Within rev-vdW-DF2, CoCp(CO)2 adsorbed on bare Ti(0001) (coverage 0.84 per nm², intact) (remark: the program warned about an electronic state; partly dissociated, with a bond stretched by over 18%) is found to have a shortest bond from adsorbate Co to surface Ti of 2.44 Å.